First-principles data

crystal; case; method; remark; result
amorphous multicomponent oxide with In, Ga and Zn cations in a mole ratio of 5:1:6; "O atom (bonded to 1 In and 2 Zn; to 2 In and 2 Zn without the defect; 3.91 Å from the defect) at interstitial H (charge -1; as H on metal; nearest metals Zn at 1.7 Å, In at 1.9 Å, Zn at 2.2 Å, Zn at 3.3 Å and In at 3.5 Å)"; LAK on r2SCAN geometries; "such values missed their lab check; a learned potential made the glass; usually not the lowest form at this charge"; C_Q(¹⁷O) 3.28 MHz
OH-terminated amorphous SiO2 (4.1 OH nm⁻²); "band of the bend of OH bonded to Si (mixed with the rock of CH3 bonded to C; rock of CH2 bonded to C and N; the higher in wavenumber of 2 such; 2 modes per cell) at the reacting site after the step O-H* + SiMe3(NEt2) → O-SiMe2(NEt2)* + CH4, cell area 1.5 nm²"; r2SCAN+rVV10; "not checked against measurements; one small patch, and a learned potential made the glass; the product may have lower forms"; surface-normal component of the infrared intensity per cell 41 km/mol